{"compound": "N1 Ti1", "experiment": "shear modulus 210 GPa (polycrystal, 298 K), Young's modulus 345 GPa, C11 625 GPa (cubic), C12 165 GPa (cubic)", "method": "DFT (PBEsol)", "density of states within about 0.2 eV of the Fermi level [states/eV per atom]": 0.404, "mean Fermi velocity [10⁵ m/s]": 7.330, "shear modulus (Hill average) [GPa]": 200.5, "Young's modulus (Hill average) [GPa]": 492.9, "elastic constant C11 [GPa]": 646.2, "elastic constant C12 [GPa]": 132.0}
{"compound": "Al4 Cu1 Ru1", "space_group": "P4/mmm, no. 123", "system": "[100]–[001] shear strain: +6.75%", "method": "DFT-LDA", "density of states within about 0.2 eV of the Fermi level [states/eV per atom]": 0.346}
{"compound": "C1 Ge1 Sn1 Zr1", "space_group": "P3m1, no. 156", "method": "DFT (PBE)", "density of states within about 0.2 eV of the Fermi level [states/eV per atom]": 0.528, "mean Fermi velocity [10⁵ m/s]": 3.567}
{"compound": "ordered Hf0.8Ti0.2Si", "space_group": "Immm, no. 71", "method": "DFT-LDA", "density of states within about 0.2 eV of the Fermi level [states/eV per atom]": 0.264}
{"compound": "ordered Ti2Ga0.5Al0.5C", "space_group": "P-6m2, no. 187", "method": "DFT (PBE)", "density of states within about 0.2 eV of the Fermi level [states/eV per atom]": 0.339}
{"compound": "zincblende NbN", "space_group": "F-43m, no. 216", "method": "DFT (PBE)", "density of states within about 0.2 eV of the Fermi level [states/eV per atom]": 0.684, "mean Fermi velocity [10⁵ m/s]": 3.717}
{"compound": "TaWSSe3", "space_group": "P3m1", "system": "-3% uniaxial strain along [11-20], other dimensions held", "method": "DFT-LDA", "density of states within about 0.2 eV of the Fermi level [states/eV per atom]": 0.455}
{"compound": "InGaPSb", "space_group": "R3m", "method": "DFT (PBE)", "density of states within about 0.2 eV of the Fermi level [states/eV per atom]": 0.146, "mean Fermi velocity [10⁵ m/s]": 3.551}
{"compound": "C1 N2 Ta2 Ti1", "space_group": "P-3m1, no. 164", "method": "r²SCAN+rVV10", "density of states within about 0.2 eV of the Fermi level [states/eV per atom]": 0.388}
{"compound": "Al6 Co1 Pt3", "space_group": "P3m1, no. 156", "method": "LAK", "density of states within about 0.2 eV of the Fermi level [states/eV per atom]": 0.304}
{"compound": "Ge1 Sb2 Se1 Te3", "space_group": "R3m, no. 160", "method": "DFT (PBEsol)", "remark": "doubtful", "density of states within about 0.2 eV of the Fermi level [states/eV per atom]": 0.258}
{"compound": "Al1 Co2 Cu1", "space_group": "P4/mmm, no. 123", "method": "revPBE", "density of states within about 0.2 eV of the Fermi level [states/eV per atom]": 1.276, "spin polarisation near the Fermi level [%]": -72.12, "largest spin moment on one atom [μB]": 0.685}
{"compound": "C6 Pb1", "space_group": "P6/mmm, no. 191", "method": "DFT (PBE)", "density of states within about 0.2 eV of the Fermi level [states/eV per atom]": 0.234}
{"compound": "Al1 Ga3 N3 P1", "space_group": "P3m1, no. 156", "system": "[0001]–[1-100] shear strain: +6.75%", "method": "DFT (PBE)", "density of states within about 0.2 eV of the Fermi level [states/eV per atom]": 0.057}
{"compound": "Co2 Ge1 Pt2 Ti1", "space_group": "P-6m2, no. 187", "method": "DFT (PBE)", "density of states within about 0.2 eV of the Fermi level [states/eV per atom]": 0.752, "spin polarisation near the Fermi level [%]": -13.73, "largest spin moment on one atom [μB]": 1.219}
{"compound": "Pt1 Te1", "space_group": "R-3m, no. 166", "system": "(0001) in-plane biaxial strain of +2%, no out-of-plane cell relaxation", "method": "DFT (PBEsol)", "density of states within about 0.2 eV of the Fermi level [states/eV per atom]": 0.493, "mean Fermi velocity [10⁵ m/s]": 7.709}
{"compound": "Cd1 Cu2 Sn1", "space_group": "P-6m2, no. 187", "system": "+1.2% isotropic strain within the (11-20) plane", "method": "DFT (PBE)", "density of states within about 0.2 eV of the Fermi level [states/eV per atom]": 0.464, "mean Fermi velocity [10⁵ m/s]": 9.489, "mean in-plane stress, positive in tension [GPa]": 0.568}
{"compound": "Au2 Na1", "space_group": "Fd-3m, no. 227", "system": "using the Au2Pb cell parameters", "method": "DFT (PBEsol)", "density of states within about 0.2 eV of the Fermi level [states/eV per atom]": 0.248}
{"compound": "C1 N1 Ti1 V1", "space_group": "P4/mmm, no. 123", "system": "under uniaxial strain of +2% in the [001] direction, other dimensions fixed", "method": "DFT (PBEsol)", "density of states within about 0.2 eV of the Fermi level [states/eV per atom]": 0.550, "mean Fermi velocity [10⁵ m/s]": 4.792, "uniaxial stress, positive in tension [GPa]": 12.06}
{"compound": "MnCoPt3Pd3", "space_group": "P-4m2", "method": "RPBE", "density of states within about 0.2 eV of the Fermi level [states/eV per atom]": 1.096, "spin polarisation near the Fermi level [%]": -23.47, "largest spin moment on one atom [μB]": 3.781}
{"compound": "BaMnPAs", "space_group": "I4/mmm", "system": "-1.6% biaxial strain in the (110) plane", "method": "DFT (PBEsol)", "density of states within about 0.2 eV of the Fermi level [states/eV per atom]": 0.474, "largest spin moment on one atom [μB]": 2.712, "mean in-plane stress, positive in tension [GPa]": -2.297}
{"compound": "ordered Hf0.5Ti0.5GeSi", "space_group": "F222, no. 22", "system": "ε_[100] = -3%, uniaxial", "method": "DFT (PBEsol)", "density of states within about 0.2 eV of the Fermi level [states/eV per atom]": 0.351, "uniaxial stress, positive in tension [GPa]": -8.243}
{"compound": "N2 Ta1 Ti1", "space_group": "P4/mmm, no. 123", "system": "+1.6% isotropic strain within the (001) plane", "method": "DFT (r2SCAN)", "density of states within about 0.2 eV of the Fermi level [states/eV per atom]": 0.437, "mean Fermi velocity [10⁵ m/s]": 8.475, "mean in-plane stress, positive in tension [GPa]": 11.46}
{"compound": "Bi1 Na1 Te2", "space_group": "P4/mmm, no. 123", "method": "DFT (PBEsol)", "density of states within about 0.2 eV of the Fermi level [states/eV per atom]": 0.230}